{"compound": "R-3m Sb2Te2Se(0001) on Fd-3m Ge(111)", "method": "r2SCAN+rVV10", "closest atomic contact across the interface [Å]": 3.30}
{"compound": "P6/mmm SrAg5(0001) on Fm-3m PbS(100)", "method": "r2SCAN+rVV10", "closest atomic contact across the interface [Å]": 2.66, "interfacial dipole [eV]": -0.0470}
{"compound": "P-3m1 Sc2C(0001) on Pnma GeS(100)", "method": "r2SCAN+rVV10", "closest atomic contact across the interface [Å]": 2.53, "interfacial dipole [eV]": 0.0580}
{"compound": "Pm-3m TbHg(110) on Cc Cu2GeS3(010)", "method": "r2SCAN+rVV10", "closest atomic contact across the interface [Å]": 2.67, "interfacial dipole [eV]": -1.08}
{"compound": "Im-3m Ta(100) on Fm-3m TbN(100)", "method": "r2SCAN+rVV10", "closest atomic contact across the interface [Å]": 2.06, "interfacial dipole [eV]": 1.20}
{"compound": "face-centered cubic Ag(111)/cubic ScB₁₂(111)", "method": "r2SCAN+rVV10", "closest atomic contact across the interface [Å]": 2.24}
{"compound": "NaCl-type HoAs(100)/tetragonal BaSrTi₂O₆(110) [perovskite (100)]", "method": "r2SCAN+rVV10", "closest atomic contact across the interface [Å]": 2.36, "interfacial dipole [eV]": -0.169}
{"compound": "B2 VTc(110)/2H-AgAlO₂(10-10)", "method": "r2SCAN+rVV10", "closest atomic contact across the interface [Å]": 1.99, "interfacial dipole [eV]": 0.865}
{"compound": "face-centered cubic Ag(111)/trigonal MgO₂H₂(0001)", "method": "r2SCAN+rVV10", "closest atomic contact across the interface [Å]": 2.38, "interfacial dipole [eV]": 0.921}
{"compound": "cubic TiN(100)/cubic SrO(100)", "method": "r2SCAN+rVV10", "closest atomic contact across the interface [Å]": 1.87, "interfacial dipole [eV]": 1.55}
{"compound": "P63/mmc RhTe(10-10) on Fd-3m ZnGa2O4(110)", "method": "r2SCAN+rVV10", "closest atomic contact across the interface [Å]": 2.04, "interfacial dipole [eV]": -0.899}
{"compound": "hexagonal VB₂(10-11)/trigonal CaMg₂Sb₂(0001)", "method": "r2SCAN+rVV10", "closest atomic contact across the interface [Å]": 2.36, "interfacial dipole [eV]": 1.33}
{"compound": "hexagonal Hf₃Al₃C₅(0001)/tetragonal MnF₂(101)", "method": "r2SCAN+rVV10", "closest atomic contact across the interface [Å]": 1.77, "interfacial dipole [eV]": -0.660}
{"compound": "P63/mmc NiSb(0001) on I4/m Ga2Te5(100), fit 2", "method": "r2SCAN+rVV10", "closest atomic contact across the interface [Å]": 2.54, "interfacial dipole [eV]": -0.933}
{"compound": "hexagonal Ti(10-10)/orthorhombic BeSiN₂(010), lattice match 3", "method": "r2SCAN+rVV10", "closest atomic contact across the interface [Å]": 2.11, "interfacial dipole [eV]": 0.101}
{"compound": "orthorhombic Zr₂Se(010)/orthorhombic LaAsTe(100)", "method": "r2SCAN+rVV10", "closest atomic contact across the interface [Å]": 2.62, "interfacial dipole [eV]": 1.61}